Relaxed structures from a DFT study of the Nb vacancy at the 1/2⟨111⟩ screw dislocation in Nb (Im-3m)

They can include metastable forms and reference structures, such as a clean host or a free molecule. Learned potentials proposed many of the starting structures, and made any amorphous part.

The defect in the dipole's cell (Nb404), relaxed in PBEsol with the first 222 atoms held:
404
Lattice="20.0833 -20.8592 1.4861 20.0833 20.8592 -1.4861 0 0 8.5031" pbc="T T T"
Nb 34.175 3.365 -0.151
Nb 6.013 5.881 -0.106
Nb 15.473 -1.025 0.122
Nb 30.237 1.029 0.224
Nb 10.142 3.651 0.221
Nb 30.234 5.734 0.209
Nb 27.484 -3.616 0.392
Nb 11.457 -8.085 0.644
Nb 11.462 -3.385 0.558
Nb 32.935 1.031 0.701
Nb 8.775 1.329 0.714
Nb 36.821 3.387 0.676
Nb 4.669 3.598 0.686
Nb 26.17 -1.316 1.019
Nb 18.139 -1.093 1.017
Nb 32.847 5.721 0.962
Nb 8.76 5.883 1.038
Nb 22.065 -3.538 1.114
Nb 18.024 -5.757 1.225
Nb 31.607 -1.334 1.165
Nb 7.447 -1.036 1.178
Nb 18.022 -15.104 1.255
Nb 22.016 -12.722 1.275
Nb 18.009 -10.43 1.293
Nb 22.019 -8.134 1.258
Nb 26.105 -5.878 1.344
Nb 14.088 -3.372 1.294
Nb 28.92 3.38 1.321
Nb 26.103 -10.428 1.428
Nb 14.072 -8.076 1.438
Nb 14.071 -12.788 1.451
Nb 35.56 1.017 1.526
Nb 3.401 1.272 1.47
Nb 10.148 -5.739 1.67
Nb 30.24 -3.655 1.658
Nb 10.145 -1.034 1.655
Nb 7.389 3.617 1.793
Nb 20.811 -1.182 1.946
Nb 31.551 3.379 1.945
Nb 20.809 -19.681 2.008
Nb 31.542 8.079 2.007
Nb 20.682 -5.812 2.14
Nb 24.762 -3.595 2.12
Nb 16.736 -3.391 2.119
Nb 28.871 -1.329 2.136
Nb 12.847 -1.041 2.131
Nb 20.678 -15.047 2.173
Nb 20.67 -10.429 2.211
Nb 16.691 -12.777 2.273
Nb 24.733 -12.705 2.3
Nb 24.736 -8.151 2.282
Nb 16.692 -8.084 2.259
Nb 12.761 -5.727 2.421
Nb 38.224 1.089 2.424
Nb 6.077 1.315 2.434
Nb 12.764 -10.432 2.472
Nb 28.852 -5.884 2.488
Nb 27.535 1.036 2.581
Nb 11.511 1.324 2.578
Nb 34.175 3.365 2.683
Nb 6.013 5.881 2.729
Nb 8.831 -3.384 2.768
Nb 23.49 -1.273 2.89
Nb 19.394 -3.457 3.008
Nb 15.473 -1.025 2.956
Nb 30.234 5.734 3.043
Nb 19.392 -17.403 3.054
Nb 19.336 -8.107 3.14
Nb 23.378 -5.862 3.127
Nb 30.237 1.029 3.058
Nb 10.142 3.651 3.055
Nb 15.39 -15.137 3.239
Nb 23.371 -14.994 3.162
Nb 19.334 -12.752 3.156
Nb 23.37 -10.428 3.205
Nb 15.388 -5.726 3.211
Nb 27.484 -3.616 3.227
Nb 15.38 -10.431 3.275
Nb 27.473 -12.699 3.39
Nb 27.478 -8.159 3.373
Nb 11.462 -3.385 3.392
Nb 11.457 -8.085 3.478
Nb 32.935 1.031 3.535
Nb 8.775 1.329 3.548
Nb 36.821 3.387 3.51
Nb 4.669 3.598 3.52
Nb 32.847 5.721 3.796
Nb 22.065 -3.538 3.949
Nb 26.17 -1.316 3.853
Nb 18.139 -1.093 3.851
Nb 8.76 5.883 3.872
Nb 22.059 -17.322 4
Nb 31.607 -1.334 3.999
Nb 7.447 -1.036 4.012
Nb 18.022 -15.104 4.089
Nb 22.016 -12.722 4.109
Nb 18.009 -10.43 4.128
Nb 22.019 -8.134 4.092
Nb 18.024 -5.757 4.059
Nb 14.088 -3.372 4.128
Nb 26.105 -5.878 4.179
Nb 28.92 3.38 4.155
Nb 14.071 -12.788 4.286
Nb 26.103 -10.428 4.262
Nb 14.072 -8.076 4.272
Nb 3.401 1.272 4.305
Nb 35.56 1.017 4.36
Nb 10.148 -5.739 4.504
Nb 30.24 -3.655 4.492
Nb 10.145 -1.034 4.489
Nb 7.389 3.617 4.627
Nb 20.809 -19.681 4.843
Nb 20.811 -1.182 4.78
Nb 31.551 3.379 4.78
Nb 31.542 8.079 4.841
Nb 20.678 -15.047 5.007
Nb 20.67 -10.429 5.046
Nb 20.682 -5.812 4.975
Nb 24.762 -3.596 4.954
Nb 16.736 -3.391 4.953
Nb 28.871 -1.329 4.97
Nb 12.847 -1.041 4.966
Nb 16.691 -12.777 5.107
Nb 24.733 -12.705 5.135
Nb 24.736 -8.151 5.116
Nb 16.692 -8.084 5.093
Nb 12.764 -10.432 5.306
Nb 28.852 -5.884 5.322
Nb 12.761 -5.727 5.255
Nb 38.224 1.089 5.258
Nb 6.077 1.315 5.268
Nb 27.535 1.036 5.416
Nb 11.511 1.324 5.412
Nb 34.175 3.365 5.518
Nb 8.831 -3.384 5.602
Nb 6.013 5.881 5.563
Nb 23.49 -1.273 5.725
Nb 19.394 -3.457 5.843
Nb 15.473 -1.025 5.79
Nb 19.392 -17.404 5.888
Nb 30.237 1.029 5.892
Nb 10.142 3.651 5.89
Nb 30.234 5.734 5.878
Nb 23.371 -14.994 5.996
Nb 19.334 -12.752 5.99
Nb 23.37 -10.427 6.039
Nb 19.336 -8.107 5.975
Nb 23.378 -5.862 5.961
Nb 15.388 -5.726 6.045
Nb 15.39 -15.137 6.073
Nb 15.38 -10.431 6.11
Nb 27.484 -3.616 6.061
Nb 27.473 -12.699 6.225
Nb 27.478 -8.159 6.207
Nb 11.462 -3.385 6.226
Nb 11.457 -8.085 6.313
Nb 36.821 3.387 6.344
Nb 32.935 1.031 6.37
Nb 8.775 1.329 6.382
Nb 4.669 3.598 6.355
Nb 32.847 5.721 6.63
Nb 26.17 -1.316 6.688
Nb 18.139 -1.093 6.686
Nb 8.76 5.883 6.706
Nb 22.059 -17.322 6.834
Nb 22.065 -3.538 6.783
Nb 31.607 -1.334 6.833
Nb 7.447 -1.036 6.847
Nb 18.022 -15.104 6.923
Nb 22.016 -12.722 6.943
Nb 22.019 -8.134 6.926
Nb 18.024 -5.757 6.894
Nb 18.009 -10.43 6.962
Nb 26.105 -5.878 7.013
Nb 14.088 -3.372 6.962
Nb 28.92 3.38 6.99
Nb 14.071 -12.788 7.12
Nb 26.103 -10.428 7.097
Nb 14.072 -8.075 7.106
Nb 3.401 1.272 7.139
Nb 35.56 1.017 7.195
Nb 10.148 -5.739 7.339
Nb 30.24 -3.655 7.327
Nb 10.145 -1.034 7.324
Nb 7.389 3.617 7.461
Nb 20.811 -1.182 7.614
Nb 31.551 3.379 7.614
Nb 20.809 -19.681 7.677
Nb 31.542 8.079 7.675
Nb 20.678 -15.047 7.841
Nb 20.682 -5.812 7.809
Nb 24.762 -3.595 7.789
Nb 16.736 -3.391 7.787
Nb 28.871 -1.329 7.804
Nb 12.847 -1.041 7.8
Nb 16.691 -12.777 7.942
Nb 20.67 -10.429 7.88
Nb 16.692 -8.084 7.927
Nb 24.733 -12.705 7.969
Nb 24.736 -8.151 7.951
Nb 12.764 -10.432 8.14
Nb 12.761 -5.727 8.089
Nb 38.224 1.089 8.092
Nb 6.077 1.315 8.103
Nb 28.852 -5.884 8.157
Nb 11.511 1.324 8.247
Nb 27.535 1.036 8.25
Nb 8.831 -3.384 8.437
Nb 23.49 -1.273 8.559
Nb 19.392 -17.403 8.723
Nb 19.394 -3.457 8.677
Nb 23.371 -14.994 8.831
Nb 19.334 -12.752 8.824
Nb 19.336 -8.107 8.809
Nb 23.378 -5.862 8.795
Nb 15.39 -15.137 8.907
Nb 15.38 -10.431 8.944
Nb 23.37 -10.427 8.874
Nb 15.388 -5.726 8.88
Nb 27.478 -8.159 9.042
Nb 27.473 -12.699 9.059
Nb 22.059 -17.322 9.669
Nb 20.986 17.393 -1.176
Nb 11.533 10.426 -0.661
Nb 27.61 10.427 -0.592
Nb 23.662 8.074 -0.375
Nb 15.655 8.171 -0.401
Nb 15.659 12.677 -0.42
Nb 23.664 12.778 -0.39
Nb 19.715 5.834 -0.252
Nb 19.719 15.018 -0.288
Nb 15.624 3.598 -0.239
Nb 19.715 10.425 -0.203
Nb 19.571 1.185 -0.068
Nb 19.574 19.668 -0.131
Nb 10.148 8.157 0.204
Nb 36.982 -1.281 0.411
Nb 4.821 -1.024 0.352
Nb 26.294 8.08 0.444
Nb 14.283 10.424 0.447
Nb 26.295 12.775 0.43
Nb 14.292 5.882 0.536
Nb 26.291 3.369 0.585
Nb 18.35 8.112 0.601
Nb 22.407 10.426 0.555
Nb 18.352 12.737 0.58
Nb 22.352 15.093 0.626
Nb 22.351 5.759 0.656
Nb 18.324 17.299 0.713
Nb 31.63 -5.892 0.841
Nb 18.318 3.552 0.764
Nb 7.527 -5.729 0.919
Nb 22.242 1.092 0.86
Nb 14.216 1.317 0.86
Nb 35.718 -3.61 1.195
Nb 3.557 -3.398 1.197
Nb 28.919 8.079 1.237
Nb 12.91 8.156 1.338
Nb 12.916 12.693 1.32
Nb 12.901 3.616 1.489
Nb 24.985 5.729 1.502
Nb 17.084 10.423 1.535
Nb 24.979 10.427 1.465
Nb 24.984 15.125 1.473
Nb 17.016 5.883 1.614
Nb 21.001 8.189 1.609
Nb 21.005 12.664 1.592
Nb 17.023 14.964 1.579
Nb 10.14 -10.432 1.685
Nb 30.236 -8.161 1.672
Nb 20.983 3.463 1.702
Nb 20.985 17.389 1.656
Nb 24.908 1.021 1.755
Nb 16.895 1.275 1.825
Nb 34.384 -5.893 1.987
Nb 6.204 -3.372 2.03
Nb 11.534 5.881 2.225
Nb 11.533 10.425 2.179
Nb 27.609 10.427 2.243
Nb 34.309 -1.326 2.279
Nb 2.158 -1.097 2.288
Nb 27.617 5.724 2.293
Nb 15.669 8.165 2.429
Nb 15.673 12.68 2.41
Nb 23.657 12.757 2.439
Nb 28.858 -10.43 2.533
Nb 23.656 8.095 2.454
Nb 19.702 15.005 2.539
Nb 23.64 3.393 2.594
Nb 15.625 3.599 2.594
Nb 19.697 5.844 2.573
Nb 8.835 -8.083 2.709
Nb 19.573 19.672 2.703
Nb 19.57 1.183 2.766
Nb 32.996 -3.626 2.923
Nb 10.152 8.155 3.039
Nb 36.984 -1.283 3.245
Nb 4.822 -1.023 3.186
Nb 26.295 8.075 3.277
Nb 14.293 10.423 3.265
Nb 26.296 12.78 3.264
Nb 26.291 3.373 3.417
Nb 14.286 5.881 3.371
Nb 18.428 8.238 3.418
Nb 22.241 10.425 3.384
Nb 18.433 12.605 3.398
Nb 22.349 15.085 3.436
Nb 22.347 5.766 3.466
Nb 18.324 17.302 3.546
Nb 18.317 3.548 3.599
Nb 31.626 -5.889 3.676
Nb 22.239 1.092 3.694
Nb 14.213 1.313 3.696
Nb 7.532 -5.728 3.752
Nb 35.719 -3.611 4.029
Nb 3.558 -3.398 4.037
Nb 28.92 8.083 4.07
Nb 12.918 8.16 4.175
Nb 12.923 12.69 4.158
Nb 12.901 3.612 4.324
Nb 24.98 5.732 4.337
Nb 24.981 10.427 4.266
Nb 24.98 15.122 4.309
Nb 17.01 5.875 4.418
Nb 21.062 8.072 4.445
Nb 16.984 10.422 4.37
Nb 21.064 12.778 4.427
Nb 17.019 14.97 4.382
Nb 10.151 -10.432 4.521
Nb 30.24 -8.16 4.506
Nb 20.985 3.469 4.537
Nb 20.988 17.382 4.492
Nb 24.905 1.027 4.59
Nb 16.891 1.273 4.658
Nb 34.379 -5.894 4.82
Nb 6.205 -3.376 4.862
Nb 11.531 10.427 5.011
Nb 34.306 -1.322 5.116
Nb 2.155 -1.098 5.121
Nb 27.615 5.728 5.127
Nb 11.537 5.881 5.06
Nb 27.604 10.427 5.081
Nb 19.714 10.424 5.247
Nb 15.681 12.702 5.238
Nb 15.678 8.144 5.256
Nb 23.678 8.109 5.282
Nb 23.679 12.742 5.267
Nb 28.859 -10.43 5.368
Nb 23.642 3.39 5.428
Nb 15.624 3.599 5.433
Nb 19.681 5.83 5.405
Nb 19.685 15.018 5.37
Nb 8.836 -8.087 5.542
Nb 19.57 19.666 5.537
Nb 19.568 1.187 5.6
Nb 32.997 -3.623 5.757
Nb 10.152 8.156 5.872
Nb 4.819 -1.029 6.02
Nb 36.98 -1.281 6.078
Nb 26.3 8.072 6.11
Nb 14.282 10.424 6.121
Nb 26.301 12.783 6.097
Nb 14.284 5.881 6.202
Nb 22.327 10.425 6.242
Nb 26.292 3.371 6.251
Nb 22.355 5.756 6.326
Nb 18.384 8.169 6.28
Nb 18.388 12.678 6.261
Nb 22.357 15.096 6.296
Nb 18.319 3.547 6.433
Nb 18.324 17.305 6.38
Nb 31.629 -5.889 6.51
Nb 22.241 1.089 6.527
Nb 14.214 1.312 6.529
Nb 7.53 -5.732 6.586
Nb 35.718 -3.611 6.866
Nb 3.56 -3.394 6.871
Nb 28.924 8.081 6.907
Nb 12.911 8.156 7.009
Nb 12.917 12.694 6.99
Nb 24.995 10.427 7.101
Nb 24.986 15.125 7.143
Nb 12.901 3.613 7.159
Nb 24.987 5.73 7.171
Nb 17.047 10.423 7.191
Nb 21.025 12.711 7.243
Nb 17.015 14.981 7.215
Nb 30.239 -8.16 7.34
Nb 17.008 5.866 7.251
Nb 21.023 8.139 7.259
Nb 10.145 -10.432 7.351
Nb 24.907 1.022 7.425
Nb 20.984 3.459 7.374
Nb 16.893 1.274 7.494
Nb 34.377 -5.891 7.652
Nb 6.205 -3.373 7.697
Nb 34.307 -1.323 7.949
Nb 11.538 5.885 7.893
Nb 2.156 -1.095 7.955
Nb 27.612 5.726 7.963
Nb 28.857 -10.43 8.202
Nb 23.641 3.393 8.257
Nb 8.84 -8.085 8.378
Nb 32.996 -3.623 8.593

The defect in the perfect supercell (Nb215), relaxed in PBEsol with the first 36 atoms held:
215
Lattice="21.3781 0 -0.9448 12.0252 20.8283 0 0 0 8.5031" pbc="T T T"
Nb 8.017 9.257 0
Nb 12.025 11.571 0
Nb 24.05 13.886 0
Nb 20.042 16.2 0
Nb 10.689 9.257 0.945
Nb 6.681 11.571 0.945
Nb 18.706 13.886 0.945
Nb 22.714 16.2 0.945
Nb 9.353 6.943 1.89
Nb 9.353 11.571 1.89
Nb 21.378 13.886 1.89
Nb 21.378 18.514 1.89
Nb 8.017 9.257 2.834
Nb 12.025 11.571 2.834
Nb 24.05 13.886 2.834
Nb 20.042 16.2 2.834
Nb 10.689 9.257 3.779
Nb 6.681 11.571 3.779
Nb 18.706 13.886 3.779
Nb 22.714 16.2 3.779
Nb 9.353 6.943 4.724
Nb 9.353 11.571 4.724
Nb 21.378 13.886 4.724
Nb 21.378 18.514 4.724
Nb 8.017 9.257 5.669
Nb 12.025 11.571 5.669
Nb 24.05 13.886 5.669
Nb 20.042 16.2 5.669
Nb 10.689 9.257 6.614
Nb 6.681 11.571 6.614
Nb 18.706 13.886 6.614
Nb 22.714 16.2 6.614
Nb 9.353 6.943 7.558
Nb 9.353 11.571 7.558
Nb 21.378 13.886 7.558
Nb 21.378 18.514 7.558
Nb 21.324 0.094 -0.907
Nb 8.011 0 0.002
Nb 16.063 0.018 0.002
Nb 3.983 2.314 0.023
Nb 12.032 2.314 0.002
Nb 8.01 4.63 0.002
Nb 16.065 4.612 0.001
Nb 24.018 4.61 -0.001
Nb 12.03 6.941 0.001
Nb 20.043 6.908 0.001
Nb 24.046 9.25 -0.001
Nb 16.039 9.25 -0.001
Nb 20.043 11.567 0.001
Nb 8.021 13.89 0.002
Nb 16.032 13.883 -0.002
Nb 12.022 16.211 -0.001
Nb 28.064 16.208 0.001
Nb 16.025 18.522 -0.002
Nb 24.055 18.516 0.002
Nb 32.067 18.549 -0.001
Nb 2.64 0.015 0.944
Nb 10.694 -0.001 0.943
Nb 18.759 0.101 0.908
Nb 6.673 2.315 0.943
Nb 14.72 2.314 0.922
Nb 22.603 2.31 0.907
Nb 18.762 4.531 0.905
Nb 10.694 4.629 0.943
Nb 6.676 6.941 0.943
Nb 14.706 6.934 0.947
Nb 22.704 6.924 0.92
Nb 18.709 9.245 0.945
Nb 14.699 11.573 0.947
Nb 22.71 11.567 0.943
Nb 10.688 13.89 0.944
Nb 26.723 13.885 0.948
Nb 14.692 16.206 0.946
Nb 30.733 16.212 0.947
Nb 18.701 18.516 0.944
Nb 26.731 18.523 0.948
Nb 5.334 0.004 1.889
Nb 13.376 0.008 1.891
Nb 9.36 2.315 1.891
Nb 17.338 2.313 1.926
Nb 5.332 4.625 1.888
Nb 13.377 4.619 1.89
Nb 21.391 4.654 1.918
Nb 17.379 6.929 1.886
Nb 25.371 6.932 1.888
Nb 21.376 9.239 1.888
Nb 5.341 9.251 1.887
Nb 13.367 9.257 1.89
Nb 17.369 11.568 1.891
Nb 25.383 11.566 1.888
Nb 13.356 13.889 1.888
Nb 29.394 13.888 1.891
Nb 17.366 16.207 1.887
Nb 25.391 16.2 1.891
Nb 13.349 18.534 1.863
Nb 29.404 18.528 1.888
Nb 20.043 2.314 2.727
Nb 8.016 0.003 2.834
Nb 3.994 2.314 2.829
Nb 12.03 2.314 2.835
Nb 8.016 4.625 2.834
Nb 16.064 4.632 2.828
Nb 12.036 6.94 2.835
Nb 20.024 6.917 2.83
Nb 16.037 9.25 2.839
Nb 24.047 9.253 2.833
Nb 20.04 11.563 2.835
Nb 16.03 13.893 2.834
Nb 12.023 16.218 2.833
Nb 28.064 16.207 2.841
Nb 16.018 18.523 2.835
Nb 24.06 18.518 2.835
Nb 32.048 18.539 2.829
Nb 28.089 20.824 2.83
Nb 12.037 20.8 2.866
Nb 2.66 0.029 3.771
Nb 10.69 0 3.777
Nb 18.728 0.038 3.768
Nb 6.673 2.315 3.783
Nb 14.7 2.313 3.787
Nb 22.671 2.312 3.765
Nb 2.66 4.599 3.771
Nb 10.69 4.629 3.777
Nb 18.727 4.591 3.764
Nb 6.674 6.935 3.778
Nb 14.705 6.935 3.779
Nb 22.712 6.938 3.781
Nb 18.708 9.248 3.777
Nb 14.698 11.572 3.777
Nb 22.713 11.569 3.776
Nb 10.687 13.895 3.779
Nb 26.724 13.888 3.778
Nb 14.694 16.203 3.779
Nb 30.734 16.209 3.777
Nb 18.699 18.522 3.779
Nb 26.728 18.521 3.781
Nb 5.336 0.002 4.722
Nb 13.369 0.002 4.727
Nb 21.357 0.037 4.74
Nb 9.352 2.315 4.724
Nb 17.411 2.315 4.74
Nb 5.335 4.627 4.722
Nb 13.369 4.627 4.726
Nb 21.356 4.591 4.737
Nb 17.372 6.939 4.719
Nb 21.375 9.248 4.726
Nb 5.343 9.255 4.721
Nb 13.363 9.255 4.728
Nb 17.372 11.568 4.726
Nb 25.386 11.569 4.725
Nb 13.36 13.888 4.722
Nb 17.369 16.201 4.721
Nb 25.388 16.203 4.728
Nb 13.36 18.517 4.729
Nb 29.397 18.519 4.722
Nb 8.015 0 5.671
Nb 16.045 0.029 5.677
Nb 4.004 2.316 5.661
Nb 12.032 2.314 5.666
Nb 8.014 4.629 5.671
Nb 16.045 4.6 5.677
Nb 24.019 4.633 5.674
Nb 4.003 6.935 5.667
Nb 12.031 6.935 5.67
Nb 20.062 6.918 5.674
Nb 24.046 9.25 5.663
Nb 16.037 9.253 5.669
Nb 20.044 11.563 5.67
Nb 8.018 13.888 5.672
Nb 16.034 13.884 5.671
Nb 12.022 16.209 5.671
Nb 28.062 16.204 5.67
Nb 16.026 18.521 5.669
Nb 24.056 18.522 5.67
Nb 20.04 2.314 5.781
Nb 10.689 0.003 6.615
Nb 6.675 2.315 6.613
Nb 14.71 2.315 6.619
Nb 10.689 4.626 6.615
Nb 18.693 4.657 6.582
Nb 6.67 6.939 6.613
Nb 14.713 6.933 6.613
Nb 22.706 6.931 6.616
Nb 18.708 9.238 6.615
Nb 26.719 9.257 6.613
Nb 14.701 11.564 6.614
Nb 22.715 11.569 6.613
Nb 10.691 13.894 6.613
Nb 26.726 13.892 6.615
Nb 14.693 16.207 6.609
Nb 30.733 16.218 6.616
Nb 10.707 18.539 6.618
Nb 18.695 18.517 6.613
Nb 26.738 18.525 6.615
Nb 14.667 20.824 6.62
Nb 30.717 20.803 6.585
Nb 1.367 2.315 7.523
Nb 5.329 0.009 7.558
Nb 13.372 0.004 7.56
Nb 9.345 2.314 7.557
Nb 17.477 2.318 7.596
Nb 21.325 4.529 7.595
Nb 5.328 4.62 7.557
Nb 13.371 4.625 7.559
Nb 17.383 6.922 7.585
Nb 25.378 6.935 7.555
Nb 13.365 9.25 7.561
Nb 21.377 9.245 7.557
Nb 17.375 11.567 7.56
Nb 25.387 11.572 7.556
Nb 13.362 13.888 7.557
Nb 17.364 16.2 7.559
Nb 25.39 16.206 7.561
Nb 13.353 18.526 7.562
Nb 29.405 18.534 7.584
